DFT results

When Hg₂Cr₂TaSe₆ in C2/m is calculated with r2SCAN+rVV10, the sizes of spin moments (with spin-orbit coupling, Cr) is 2.81 μB and the net spin moment (with spin-orbit coupling) is 5.35 μB per formula unit.
When MnCoIrGa in F-43m is calculated with r2SCAN meta-GGA, the sizes of spin moments (with spin-orbit coupling, Mn) is 3.56 μB and the sizes of spin moments (with spin-orbit coupling, Co) is 1.51 μB.
When BaMnPuO₆ in P-31c is calculated with r2SCAN meta-GGA, the sizes of spin moments (with spin-orbit coupling, Mn) is 2.44 μB, the sizes of spin moments (with spin-orbit coupling, Pu) is 1.91 μB and the net spin moment (with spin-orbit coupling) is 4.88 μB per formula unit.
When NiPt2Au in P4/mmm is calculated with r2SCAN meta-GGA, the sizes of spin moments (with spin-orbit coupling, Ni) is 1.07 μB, the sizes of spin moments (with spin-orbit coupling, Pt) is 0.29 μB and the net spin moment (with spin-orbit coupling) is 1.58 μB per formula unit.
When Ra₄CeMn₃O₁₂ in R-3m is calculated with r2SCAN+U, the sizes of spin moments (with spin-orbit coupling, Mn) is 2.58 μB.
When CsNaNpCl₆ in P-31c is calculated with r2SCAN+U, the sizes of spin moments (with spin-orbit coupling, Np) is 2.73 μB and the net spin moment (with spin-orbit coupling) is 2.87 μB per formula unit.
When HgInF6 in P-1 is calculated with r2SCAN meta-GGA, the sizes of spin moments (with spin-orbit coupling, Hg) is 0.33 μB.
We ran r2SCAN meta-GGA on Cs2KNpO4 in P2/m and found that its sizes of spin moments (with spin-orbit coupling, Np) is 1.61 μB and its net spin moment (with spin-orbit coupling) is 1.90 μB per formula unit.